DFT results

Calculations on BaB2SiS6 in P1, triclinic with vdW-DF3-opt1 yield an average volume per atom of 18.8 Å³/atom. Calculations on SnBi4Se7 in P-3m1, trigonal with DFT (LDA) yield an average volume per atom of 27.0 Å³/atom. Calculations on YInSSe in R3m with optB88-vdW yield an average volume per atom of 27.8 Å³/atom. Calculations on LuCuO2 in R-3m with r²SCAN+rVV10 yield an average volume per atom of 14.3 Å³/atom.